r²SCAN gives cubic perovskite TiCaO3 an average Ca Bader charge of 1.65 e, an average Ti Bader charge of 2.35 e and an average O Bader charge of -1.33 e. r²SCAN predicts that InSc2Y (space group Immm) has an Y 4d PDOS per atom integrated over occupied states of 2.2, a mean energy of the filled yttrium 4d states measured from the Fermi level of -1.32 eV, a Sc 3d PDOS per atom integrated over occupied states of 1.8, a mean energy of the filled scandium 3d states measured from the Fermi level of -0.92 eV, an In 5s PDOS per atom integrated over occupied states of 1.2 and a mean energy of the filled indium 5s states measured from the Fermi level of -5.83 eV.